Q: What does HISS give for a near-interface hydrogen interstitial in SiO2/4H-SiC(11-20) (d = 1.8 Å from interface 1 into a-SiO2, bonding: 1 O (q = +1), 1 O (q = -1)) (remark: one site in one model; its rebonding leaves an atom further out short of a bond; the defect moves or rebonds away from this site; the H stays a proton, with its electrons on the stack's own atoms; its depth differs with its charge; the same calculation in HSE06 missed its lab check)?
A: The effective U for charge state 0 is -0.54 eV.

Task: estimate the RPBE on rescaled r²SCAN geometries result for the Ta_Mo-O_i pair in cubic molybdenum (space group Im-3m, No. 229) (supercell of 108 sites, pair distance 1.94 Å, 3 shared host neighbours, O with 4 neighbouring Mo) (remark: not checked against measurements).
Answer: binding energy Eb (positive values indicate an attractive interaction) 0.008 eV

Q: What does r²SCAN on r²SCAN+rVV10 geometries give for 2H-MoS2 (P63/mmc) substitutionally doped with phosphorus to 5.8×10²⁰ cm⁻³ (1.56% of the sulfur sites) (layered crystal in bulk form, neutral dopant superlattice, r2SCAN+rVV10 cell parameters of the undoped host, SOC excluded) (remark: the same calculation in HSE06 missed its lab check)?
A: The computed host band gap change from the same number of free holes alone (jellium countercharge, no dopant atoms) is 0.007 eV, the conductivity effective mass of the undoped host with an equal hole concentration in jellium is 0.848 m_e and the bare plasma energy of the undoped host with the same number of holes in jellium is 0.968 eV.

Task: estimate the r2SCAN meta-GGA result for the recoil ejection of Cl from the surface of pristine Si(100) in the p(2×2) buckled-dimer reconstruction after an uptake of 6.8 HCl nm⁻² (outermost Cl atom with 1 Cl-Si bond to the surface, recoil along the outward surface normal, 1.18 nm² cell, 0 K).
Answer: Cl–Si bond length to the surface before the recoil 2.04 angstrom and atoms-in-molecules (AIM) charge on the kicked Cl before the impulse -0.73 e

Task: estimate the r²SCAN+rVV10 result for the ligand transfer F* + Sn(acac)2 → acac* + SnF(acac), which hands acac to a top Al atom (originally bonded to 5 F) on a-AlF3 (simulation cell with a 1.39 nm² cross-section parallel to the surface) (remark: this method missed its lab check on barriers; a higher saddle may lie on the way; a lower path may exist; a more strongly bound state lies off this path; one site of one small amorphous model; the barrier may be largely the molecule's release from another site; the saddle may be that of another motion).
Answer: largest cumulative energy rise from any state to a later one on the reaction and desorption pathway 2.28 eV

Task: estimate the HSE06 hybrid DFT result for Mn on Hf's site in monoclinic HfO2 (space group P21/c) (charge -2, 5 unpaired electrons).
Answer: Mn self-force constant along the softest principal axis 7.3 eV/Å², intermediate principal value of the onsite force-constant tensor Φii of the manganese atom 9.4 eV/Å² and on-site IFC of Mn (stiffest axis) 10.4 eV/Å²

Task: estimate the PBEsol ΔSCF on HSE06 geometries result for a Si atom (bonded to 1 H at 1.47 Å, 1 O at 1.65 Å and 2 Si at 2.28 to 2.31 Å; bonded to the added O; 1.2 Å into the Si from the interface) at interstitial O (charge 0; 0.1 Å into the Si from the interface) in a stack of SiO2-covered Si(001) strained by 1.5% in biaxial compression (remark: atoms' shifts narrowly missed their lab check; one small model of the interface; the frozen core made Si's shifts 12% too large in test molecules).
Answer: Si 2p core-level binding-energy shift ΔEB from the average peak position inside the pristine silicon 0.72 eV, Si 2p ΔBE (initial-state part, ref. mean BE inside the Si without the defect) 0.20 eV and final-state component of the Si 2p CLS (vs. defect-free Si interior average) 0.52 eV

Task: estimate the r²SCAN on HSE06 geometries result for C on Al's site next to La on Al's site in alpha-Al2O3 (space group R-3c) (charge +2, spin 1/2, about C1 symmetry, nucleus: Al with 5 O at 1.79 to 1.97 Å, 2.69 Å from the atom with the most spin).
Answer: quadrupole coupling constant CQ(²⁷Al) 6.62 MHz and Voronoi atomic spin population ρ -0.004 electrons